Computed values

Q: What does optB88-vdW give for B2 AlRu [Pm-3m, cubic]?
A: The DOS within ~0.4 eV of EF is 0.728 states/eV per atom.

Task: estimate the r²SCAN result for a neutral hydrogen interstitial in Si2GeSn [P3m1, trigonal] (32 atoms per supercell).
Answer: maximum host-atom displacement Δr_max 0.741 Å

Task: estimate the GGA-PBEsol result for Pb substituting for Zn in NaZnAs [P4/nmm] (1 in 8) (remark: doubtful).
Answer: total magnetic moment per cell 0.102 μ_B and highest spin moment of any atom 0.013 μ_B

Task: estimate the GGA-PBEsol result for the (11-20) facet of TiNbC2 [R-3m, rhombohedral] (film 9.3 angstroms in thickness).
Answer: computed E_gap 0.00 eV

Experimentally, undoped AgAlTe2 (chalcopyrite, I-42d) has a band gap of 2.27 eV (300 K).
Task: estimate the r2SCANh result for Sn substituting for Al in AgAlTe2 [I-42d] (10% Sn).
Answer: computed widest DOS gap near the Fermi level EF 0.714 eV, computed energy gap between occupied and unoccupied states 0.683 eV, total magnetic moment per cell 1 μ_B and highest spin moment of any atom 0.122 μ_B

Q: What does GGA-PBE give for In2Te2S [Cm, monoclinic]?
A: The DOS within ~0.4 eV of EF is 0.123 states/eV per atom.

Q: What does SevenNet-0 (machine-learned potential) give for a fluorine dopant on an oxygen site (site 3 of 5) in Nb3HfO8 [Immm, orthorhombic] (substituted fraction x = 1/16)?
A: The energy of substitution is 0.26 eV.

Task: estimate the DFT-LDA result for the neutral silicon vacancy (site 3 of 6) in Si2CGe [P3m1, trigonal] (36 atoms per supercell).
Answer: DOS within ~0.4 eV of EF 0.200 states/eV per atom

Task: estimate the GGA-PBEsol result for the neutral boron vacancy (site 1 of 2) in CrFeB4 [P-6m2, hexagonal] (24 atoms per supercell).
Answer: DOS within ~0.4 eV of EF 0.527 states/eV per atom, spin polarization near the Fermi level -1.90 % and highest spin moment of any atom 0.528 μ_B

Q: What does PET-OMat-S (machine-learned potential) give for Cu substituting for Cd in CdAl2O4 [I41/amd] (1 in 4)?
A: The energy of substitution is 1.36 eV.

Q: What does GGA-PBE give for the (11-20) facet of GaAlN2 [P3m1, trigonal] (film 6.3 angstroms in thickness)?
A: The computed lowest direct bandgap is 2.311 eV.

Q: What does optB88-vdW give for InGa2P3 [Imm2, orthorhombic]?
A: The computed lowest direct bandgap is 1.366 eV.

Task: estimate the WC result for the (001) surface of TiSi2O6 [C2/c] (10.1 Å film) (remark: doubtful: it includes the strain energy of another functional's geometry).
Answer: surface energy per unit area 1.88 J/m^2

Q: What does optB88-vdW give for a neutral W vacancy in NbWS2Se2 [P3m1] (24-atom cell)?
A: The DOS within ~0.4 eV of EF is 0.670 states/eV per atom.

Task: estimate the WC result for a (110) film of NaBi (about 14 Å thick ({100} on the underlying cubic axes), with Cd for the outermost Na) (remark: doubtful).
Answer: DOS within ~0.2 eV of EF 0.468 states/eV per atom

Q: What does PET-OMat-S (machine-learned potential) give for CdCoC2O6 [R-3, rhombohedral]?
A: The Hill shear modulus is 41.87 GPa, the E_VRH is 110.5 GPa, the highest zone-center phonon frequency of the computed cell is 1364 cm-1, the excess enthalpy over a mechanical mixture of R-3c CdCO3 and R-3c CoCO3 is -1.823 meV/atom, the Poisson's ratio (Voigt–Reuss–Hill average) is 0.320 and the speed of sound (longitudinal, polycrystalline) is 5.943 km/s.

Q: What does rigid-ion Morse (force field) give for the (010) surface of monoclinic Li2ZrO3 [C2/c] (9.1 Å film)?
A: The surface energy per unit area is 3.01 J/m^2.

Task: estimate the GGA-PBE result for Zr3VO8 [Immm].
Answer: highest spin moment of any atom 0.808 μ_B

Q: What does MACE-MPA-0 (machine-learned potential) give for Li2Al2Se3S [Pm, monoclinic]?
A: The bulk elastic modulus is 34 GPa.

Task: estimate the GGA-PBEsol result for the (100) surface of LaTe2 [Pma2] (6.8 Å film).
Answer: work function φ 4.10 eV

Q: What does GGA-PBEsol give for the (11-20) facet of ZrRuN2 [R-3m, rhombohedral] (film 6.6 angstroms in thickness)?
A: The average nearest-neighbour interatomic distance is 2.099 Å, the extent of the slab's atomic coordinates along the surface normal is 4.902 Å and the minimum nearest-neighbour distance is 2.073 Å.

Task: estimate the r2SCAN+D3(BJ) result for an ultrathin sheet of CdI2-type PtO2 (N = 3 layers).
Answer: hole conductivity effective mass (directional harmonic mean) 1.967 mₑ

Task: estimate the GGA-PBEsol result for the (110) facet of B2 CoFe [Pm-3m, cubic] (film 15.8 angstroms in thickness).
Answer: average nearest-neighbour interatomic distance 2.411 Å, extent of the slab's atomic coordinates along the surface normal 13.99 Å and minimum nearest-neighbour distance 2.339 Å

Q: What does HSE06@PBE give for the (010) surface of Ta2O5 [Cmmm] (6.6 Å film)?
A: The ionization energy is 6.85 eV.

Task: estimate the DFT-LDA result for the (10-10) surface of Hf2CN [R-3m] (3.7 Å film).
Answer: surface energy per unit area 3.53 J/m^2

Task: estimate the GGA-PBE result for the neutral silicon vacancy (next to 2 Ir, 1 Mo, 2 Si and 4 Ti) in Ti2MoIrSi4 [Pm, monoclinic] (32 atoms per supercell).
Answer: average outward breathing displacement of the defect's nearest neighbours -0.011 Å and maximum host-atom displacement Δr_max 0.167 Å

Task: estimate the GGA-PBEsol result for Ba3Sr2Ta2Nb2O15 [P3m1, trigonal].
Answer: E_form -3.06 eV/atom

Task: estimate the GGA-PBE result for the (001) facet of Hf2Ta3 [C2/m, monoclinic] (film 8.7 angstroms in thickness).
Answer: work function φ 3.56 eV

Experiment gives SrHfO3 (Pm-3m) a band gap of 6.1 eV (cubic perovskite).
Q: What does HSE give for cubic SrHfO3 [Pm-3m, cubic]?
A: The computed E_gap is 5.23 eV.

Task: estimate the r2SCAN+rVV10 result for the (010) surface of Ga2Al2P3As [Cm] (5.9 Å film).
Answer: computed lowest direct bandgap 0.710 eV

Q: What does mBJ give for a neutral Se-on-K antisite in K2Se [I4/mmm] (under +1.5% of biaxial strain in the (001) plane, 24-atom cell)?
A: The total magnetic moment per cell is 1 μ_B and the highest spin moment of any atom is 0.334 μ_B.

Q: What does GGA-PBE give for the (11-20) facet of AuCrO2 [R-3m, rhombohedral] (film 9.1 angstroms in thickness)?
A: The average nearest-neighbour interatomic distance is 1.985 Å, the extent of the slab's atomic coordinates along the surface normal is 7.489 Å and the minimum nearest-neighbour distance is 1.899 Å.